Computed values

| Compound | Space group | System | Method | Remark | Result |
|---|---|---|---|---|---|
| Fe3Y2Si | P6_3/mmc | point defect Gd(Y), 1 in 12 | PET-OMat-S (machine-learned potential) | - | energy of substitution 0.11 eV |
| ordered Sb2Se0.5S0.5Te2 | Pm | - | HSE06+D3(BJ) | - | mixing enthalpy with respect to P2/m Sb2SeTe2 and P2/m Sb2STe2 0.224 meV per atom |
| (11-20)-oriented ordered Mg0.25Cd0.5Hg0.25Te surface | R3m | 4.6 Å film | HSE | - | conduction band minimum below the vacuum level 3.18 eV |
| Mg3BN3 | P63/mmc | Cr substituting for B, 1 in 8 | mBEEF | - | total spin magnetic moment of the cell 2.999 μ_B; maximum local spin moment 3.000 μ_B |
| Hf4TaC5 | R-3m | neutral C vacancy (site 1 of 3), 30-atom cell | revTPSS | - | electronic density of states near the Fermi level (within about 0.4 eV) 0.223 states/eV per atom |
| (10-10)-oriented Al4GaFe7 surface | P-3m1 | 10.5 Å film | HISS | doubtful: it includes the strain energy of another functional's geometry | surface energy γ 1.73 J m-2 |
| ordered Hf0.2Zr0.8Se2 | C2/m | neutral point defect v(Se) (site 3 of 5), 30-atom cell, from the pure elements | optB88-vdW | doubtful: it includes the strain energy of another functional's geometry | defect formation enthalpy ΔH_f 3.19 eV |
| CuPtLa3 | C2/m | - | PET-OMAD-S (machine-learned potential) | - | mean atomic volume 26.9 Å³/atom |
| Cu2SiSe4 | I-42m | point defect S(Se), 1 in 20 | HSE | doubtful: it includes the strain energy of another functional's geometry | energy of substitution -0.17 eV |
| ordered SnS0.4Se1.6 | C2/m | 2D sheet, 1 layer | rev-vdW-DF2 | - | ionization energy 6.20 eV |
| OsO2Cl2 | I4/mmm | 2D sheet, 3 layers | HISS | doubtful: this k-mesh is coarse for a metal | vacuum work function 7.48 eV |
| Ti2LaBaO5 | P4/mmm | neutral point defect La(i), 36-atom cell | HSE | - | electronic density of states near the Fermi level (within about 0.4 eV) 0.251 states/eV per atom |
| (101)-oriented In2Rh surface | I4/mcm | 6.4 Å film | r²SCAN | doubtful: it includes the strain energy of another functional's geometry | surface energy γ 0.84 J m-2 |
| Sc2LuYO6 | R3 | neutral point defect Sc(i), 40-atom cell, from the pure elements | GGA-PBEsol | - | defect formation enthalpy ΔH_f 3.02 eV |
| Zn2As2O7 | P-1 | - | GGA-PBEsol | - | electron effective mass m* 0.29 m₀ |
| WMn2Ga | Fm-3m | (110) surface, 4.1 Å film | HSE | doubtful | vacuum work function 4.70 eV |